Calculations on a Cl atom (in Cl5Ta; bonded to Ta, and to Si of the surface) of reacted TaCl5 (inserted into a surface Si-O bond) on dehydrated a-SiO2 surface carrying free OH groups (1.4 per nm²) alongside strained, exposed Si atoms (coverage 0.69 per nm²) with PBEsol ΔSCF on r²SCAN+rVV10 geometries (remark: not checked against measurements; one small patch, and a learned potential made the glass; the surface is metastable, as it has a lower form; other products may be lower) yield a Cl 2p3/2 BE shift from the 5-atom average of Cl bonded to Ta in gas-phase TaCl5 of 0.11 eV. Calculations on a Cl atom (bonded to In; one of 3 alike) of intact adsorbed InCl3 on Ru(0001), with a full layer of H in fcc hollows (coverage 0.99 per nm²) with RPBE ΔSCF on r²SCAN+rVV10 geometries (remark: not checked against measurements) yield a BE(Cl 2p3/2) + Φ(adsorbate-free surface) − BE(Cl 2p3/2, Cl bonded to In in InCl3 gas) of -3.56 eV. Calculations on a Cl atom (in Cl4Ta; bonded to Ta, and to Rh of the surface; one of 3 alike) of the adsorbed product of the step TaCl5 → TaCl4* + Cl* on uncovered (111) face of rhodium (coverage 1.01 per nm²) with PBEsol ΔSCF on r²SCAN+rVV10 geometries (remark: not checked against measurements; the product may have lower forms) yield a ΔEB(Cl 2p3/2) + Φ(adsorbate-free surface), relative to the average over 5 Cl bonded to Ta in gaseous TaCl5 of -2.05 eV. Calculations on a Cl atom (bonded to N of the surface) of reacted Cl2 (split into Cl (on Hf) and Cl (on N)) on aminated monoclinic HfO2(001), with 3.8 bridging NH2 and 3.8 bridging OH per nm² (coverage 0.95 per nm²) with HSE06 ΔSCF on r²SCAN+rVV10 geometries (remark: not checked against measurements; the surface is metastable, as it has a lower form; other products may be lower; less sure, as electrons probably drifted into a level that the hole pulls down) yield a Cl 2p3/2 binding energy shift relative to Cl bonded to Cl in gas-phase Cl2 of -3.43 eV. Calculations on a Cl atom (bonded to Al; accepting 2 H bonds from N) of intact adsorbed AlMe2Cl on (10-10) surface of β-Si3N4 with NH2 and NH coverages of 4.5 and 4.5 nm⁻² (coverage 0.76 per nm²) with r²SCAN ΔSCF on r²SCAN+rVV10 geometries (remark: not checked against measurements) yield a Cl 2p3/2 core-level shift vs. gas-phase dimethylaluminum chloride (Cl bonded to Al) of -2.16 eV, an initial-state part of the Cl 2p3/2 shift (relative to Cl bonded to Al in gaseous AlMe2Cl) of -0.97 eV and a final-state (screening) part of the Cl 2p3/2 shift (relative to Cl bonded to Al in gaseous AlMe2Cl) of -1.19 eV. With r²SCAN ΔSCF on r²SCAN+rVV10 geometries, we obtain for a Cl atom (bonded to 2 La of the surface) of reacted Si2Cl6 (split into Cl4Si2 (on La and O) and 2 × Cl (on La)) on clean hexagonal La2O3(0001) (coverage 0.83 per nm²) (remark: not checked against measurements; other products may be lower; a little less sure, as it converged slowly) a Cl 2p3/2 core-electron binding energy shift (ΔCEBE) relative to Cl bound to Si in an isolated Si2Cl6 molecule of -4.30 eV and a final-state term of ΔBE(Cl 2p3/2) vs. gas-phase Si2Cl6 (reference Cl bonded to Si) of -1.34 eV. Calculations on a Cl atom (bonded to Al of the surface; one of 2 alike) of the adsorbed product of the step SiH2Cl* → SiH2* + Cl* (earlier: SiH2Cl2 dissociates at its bond to Cl) on uncovered (111) face of aluminum (coverage 0.91 per nm²) with RPBE ΔSCF on r²SCAN+rVV10 geometries (remark: not checked against measurements; the product may have lower forms) yield a BE(Cl 2p3/2) + Φ(adsorbate-free surface) − BE(Cl 2p3/2, Cl bonded to Si in SiH2Cl2 gas) of -4.31 eV. With PBEsol ΔSCF on r²SCAN+rVV10 geometries, we obtain for a Cl atom (bonded to B; accepting an H bond from O; one of 3 alike) of intact adsorbed BCl3 on AlN(10-10), with one OH on each top Al and one H on each top N (coverage 1.08 per nm²) (remark: not checked against measurements; the surface is metastable, as it has a lower form; a bond of the surface opens) a Cl 2p3/2 core-electron binding energy shift (ΔCEBE) relative to Cl bound to B in an isolated BCl3 molecule of -3.50 eV. Calculations on a Cl atom (in Cl3W; bonded to W, and to Ir of the surface; one of 2 alike) of the adsorbed product of the step WCl4* → WCl3* + Cl* (earlier: WCl5 dissociates at its bond to Cl) on uncovered (111) face of iridium (coverage 0.98 per nm²) with r²SCAN ΔSCF on r²SCAN+rVV10 geometries (remark: not checked against measurements; the product may have lower forms) yield a BE(Cl 2p3/2) + Φ(adsorbate-free surface) − BE(Cl 2p3/2, Cl bonded to H in HCl gas) of -3.09 eV, a Cl 2p3/2 BE shift, initial-state part (adsorbate-free surface WF added, reference: Cl bonded to H in gas-phase HCl) of 1.31 eV and an electronic relaxation part of the work-function-corrected chlorine 2p3/2 XPS shift vs. Cl attached to H in HCl vapour (Φ of the adsorbate-free surface added) of -4.40 eV. With r²SCAN ΔSCF on r²SCAN+rVV10 geometries, we obtain for a Cl atom (in Cl5Si2; bonded to Si; Cl-Si 2.09 Å; one of 2 alike) of reacted Si2Cl6 (split into Cl5Si2 (on Cu) and Cl (on Cu)) on uncovered (100) face of copper (coverage 0.99 per nm²) (remark: not checked against measurements; other products may be lower) a BE(Cl 2p3/2) + Φ(adsorbate-free surface) − BE(Cl 2p3/2, Cl bonded to Si in Si2Cl6 gas) of -2.81 eV, a Cl 2p3/2 BE shift, initial-state part (adsorbate-free surface WF added, reference: Cl bonded to Si in gas-phase Si2Cl6) of -0.53 eV and an electronic relaxation part of the work-function-corrected chlorine 2p3/2 XPS shift vs. Cl attached to Si in Si2Cl6 vapour (Φ of the adsorbate-free surface added) of -2.28 eV. Calculations on a Cl atom (in C2H6ClSi; bonded to Si) of reacted SiMe3Cl (split into C2H6ClSi (on C) and CH3 (on C)) on clean diamond(100) in the symmetric-dimer (2×1) structure (coverage 0.99 per nm²) with PBEsol ΔSCF on r²SCAN+rVV10 geometries (remark: not checked against measurements; other products may be lower) yield a Cl 2p3/2 binding energy shift relative to Cl bonded to Si in gas-phase trimethylchlorosilane of -0.53 eV.